DFT results

[r2SCAN] Zn₂SnSiO₆ (R3), ε_biax = +2.4% in the (0001) plane, all other strains zero: harmonic mean of the directional hole effective masses = 3.007 m_e, strain energy per atom = 17.59 meV/atom, mean in-plane normal stress in the tension-positive convention = 10.86 GPa
[PBEsol] gallium oxide (Pbcn), ε_biax = +2.4% in the (001) plane, all other strains zero: harmonic mean of the directional hole effective masses = 1.706 m_e, strain energy per atom = 15.98 meV/atom, mean in-plane normal stress in the tension-positive convention = 11.08 GPa
[mBJ] Zn₈S₇Se (P3m1), P = 20 GPa: harmonic mean of the directional hole effective masses = 0.529 m_e
[GLLB-SC] elpasolite CLYC (remark: doubtful): harmonic mean of the directional hole effective masses = 1.884 m_e
[PBE+D3(BJ)] Ga₄TeSe₃ (P3m1), under biaxial strain of -0.5% in the (0001) plane: harmonic mean of the directional hole effective masses = 0.171 m_e, strain energy per atom = 0.478 meV/atom, mean in-plane normal stress in the tension-positive convention = -0.505 GPa
[PBE+D3(BJ)] ZnGaAlO4 (Imma), +2.4% biaxial strain in the (001) plane (remark: doubtful): harmonic mean of the directional hole effective masses = 1.707 m_e
[LDA] Al2SiO5 (Pnma), on the lattice of Ga2SiO5: harmonic mean of the directional hole effective masses = 2.551 m_e
[PBE+D3(BJ)] indium monosulfide (C2/m): harmonic mean of the directional hole effective masses = 0.317 m_e
[LAK] HfTiO4 (Pmmm): harmonic mean of the directional hole effective masses = 2.173 m_e
[r2SCAN] cubic lanthanum aluminate (Pm3̄m), ε_biax = +2% in the (111) plane, all other strains zero (remark: doubtful): harmonic mean of the directional hole effective masses = 0.937 m_e
[r2SCAN] tetragonal PbTiO3 (P4mm), at 8 GPa: harmonic mean of the directional hole effective masses = 0.453 m_e
[GLLB-SC] Cd₄P₆ICl (C2), under biaxial strain of -1.6% in the (010) plane: harmonic mean of the directional hole effective masses = 0.513 m_e
[PBEsol] HfTi₃O₈ (C2/m), under biaxial strain of +1% in the (100) plane: harmonic mean of the directional hole effective masses = 2.491 m_e, strain energy per atom = 2.072 meV/atom, mean in-plane normal stress in the tension-positive convention = 3.241 GPa
[rVV10] WMo₃Te₈ (Imm2), uniaxial [001] strain of +1.5%, laterally clamped: harmonic mean of the directional hole effective masses = 1.368 m_e, strain energy per atom = 2.092 meV/atom, applied uniaxial stress (σ > 0 for tension) = 1.655 GPa
[GLLB-SC] Sn₃SiGe₅C₉ (P31m), ε_biax = +2% in the (0001) plane, all other strains zero: harmonic mean of the directional hole effective masses = 0.342 m_e
[PBE] Hf₂ZrTiO₈ (C222), under biaxial strain of +1.5% in the (001) plane (remark: doubtful): harmonic mean of the directional hole effective masses = 2.358 m_e
[r2SCAN+D3(BJ)] SnGeSi₂O₈ (P3), P = 8 GPa (remark: doubtful): harmonic mean of the directional hole effective masses = 1.078 m_e
[GLLB-SC] Mg3ZnS3Se (Pmm2), -2% biaxial strain in the (001) plane (remark: doubtful): harmonic mean of the directional hole effective masses = 0.938 m_e
[PBE] Sn₃Ge₃N₈ (R3) (remark: doubtful): harmonic mean of the directional hole effective masses = 1.718 m_e
[PBEsol] Y₂Sc₂GaN₅ (R3m), keeping the Y₂Sc₂InN₅ lattice: harmonic mean of the directional hole effective masses = 0.576 m_e
[PBEsol] smithsonite (zinc carbonate), under biaxial strain of +3% in the (101̄0) plane: harmonic mean of the directional hole effective masses = 1.528 m_e, strain energy per atom = 8.717 meV/atom, mean in-plane normal stress in the tension-positive convention = 5.266 GPa
[PBE] magnesium oxide (R3̄m), ε_biax = +1.5% in the (0001) plane, all other strains zero (remark: doubtful): harmonic mean of the directional hole effective masses = 1.327 m_e
[LDA] Pb₃GeTe₄ (Cm), P = 3 GPa: harmonic mean of the directional hole effective masses = 0.120 m_e
[r2SCAN] HfSnO₄ (P2₁2₁2) (remark: doubtful): harmonic mean of the directional hole effective masses = 2.342 m_e
[PBEsol] beta-InGaO₃ (remark: doubtful): harmonic mean of the directional hole effective masses = 1.880 m_e
[PBE] CaPbTi2O6 (P4mm): harmonic mean of the directional hole effective masses = 0.538 m_e
[MS2] BaCaTi2O6 (P4mm), +3% biaxial strain in the (001) plane (remark: doubtful): harmonic mean of the directional hole effective masses = 1.450 m_e
[PBEsol] In₂ClBr (R3̄m) (remark: doubtful): harmonic mean of the directional hole effective masses = 0.239 m_e
[PBE] AuCu₅I₆ (P3m1): harmonic mean of the directional hole effective masses = 0.538 m_e
[r2SCAN+D3(BJ)] AlB₇As₈ (Fmm2) (remark: doubtful): harmonic mean of the directional hole effective masses = 0.439 m_e
[PBE] Ta₃NbO₁₀ (Amm2), ε_biax = -3.6% in the (001) plane, all other strains zero (remark: doubtful): harmonic mean of the directional hole effective masses = 1.794 m_e
[RPBE] Ti2N2O (Cmc21) (remark: doubtful): harmonic mean of the directional hole effective masses = 1.875 m_e